First-principles data

- interstitial H in amorphous Ga-Zn oxide (Ga:Zn = 5:1), 174-atom sample no. 2: r2SCAN + transition-state theory (remark: a learned potential made the glass; the activation energy is too high, to judge by measurements) lg(D / cm² s⁻¹) at 100 °C for q = +1 -12.2, lg(D / cm² s⁻¹) at 200 °C for q = +1 -10.2, lg(D / cm² s⁻¹) at 300 °C for q = +1 -9.0, lg(D / cm² s⁻¹) at 400 °C for q = +1 -8.2
- H interstitial in amorphous In-W-Zn-O (In:W:Zn = 3:1:2), simulation cell of 155 atoms, sample ID 1: r2SCAN + transition-state theory (remark: a learned potential made the glass; the activation energy is too high, to judge by measurements on In-Ga-Zn oxides) lg(D / cm² s⁻¹) at 100 °C for q = +1 -15.8, lg(D / cm² s⁻¹) at 200 °C for q = +1 -12.9, lg(D / cm² s⁻¹) at 300 °C for q = +1 -11.0, lg(D / cm² s⁻¹) at 400 °C for q = +1 -9.7
- low-density amorphous InGaZnO4 (mass density 4.75 g/cm³) containing an H_i defect, simulation cell of 168 atoms, sample ID 4: HISS + transition-state theory with r2SCAN prefactors (remark: a learned potential made the glass; the activation energy is too high, to judge by measurements) log10 D_eff [cm²/s] (T = 100 °C, E_F = CBM, trapping at q = -1) -17.2, log10 D_eff [cm²/s] (T = 200 °C, E_F = CBM, trapping at q = -1) -14.0, log10 D_eff [cm²/s] (T = 300 °C, E_F = CBM, trapping at q = -1) -11.9, log10 D_eff [cm²/s] (T = 400 °C, E_F = CBM, trapping at q = -1) -10.5
- a-Ga2O3:H_i, simulation cell of 180 atoms, sample ID 3: HSE06 (relaxed in HSE06) + transition-state theory with r2SCAN prefactors (remark: a learned potential made the glass; the activation energy is too high, to judge by measurements) lg(D / cm² s⁻¹) at 100 °C for q = +1 -14.3, lg(D / cm² s⁻¹) at 200 °C for q = +1 -11.8, lg(D / cm² s⁻¹) at 300 °C for q = +1 -10.2, lg(D / cm² s⁻¹) at 400 °C for q = +1 -9.0
- H_i defect in amorphous Sn-Zn oxide, cation ratio Sn:Zn = 1:2, simulation cell of 154 atoms, sample ID 6: HISS + transition-state theory with r2SCAN prefactors (remark: a learned potential made the glass; the activation energy is too high, to judge by measurements on In-Ga-Zn oxides) lg(D / cm² s⁻¹) at 100 °C for q = +1 -17.9, lg(D / cm² s⁻¹) at 200 °C for q = +1 -14.3, lg(D / cm² s⁻¹) at 300 °C for q = +1 -12.0, lg(D / cm² s⁻¹) at 400 °C for q = +1 -10.3
- H interstitial in amorphous In-Ga-Mg-O (In:Ga:Mg = 1:1:1), simulation cell of 154 atoms, sample ID 3: HISS + transition-state theory with r2SCAN prefactors (remark: a learned potential made the glass; the activation energy is too high, to judge by measurements on In-Ga-Zn oxides) log10 D_eff [cm²/s] (T = 100 °C, E_F = CBM, trapping at q = -1) -21.9, log10 D_eff [cm²/s] (T = 200 °C, E_F = CBM, trapping at q = -1) -17.5, log10 D_eff [cm²/s] (T = 300 °C, E_F = CBM, trapping at q = -1) -14.6, log10 D_eff [cm²/s] (T = 400 °C, E_F = CBM, trapping at q = -1) -12.6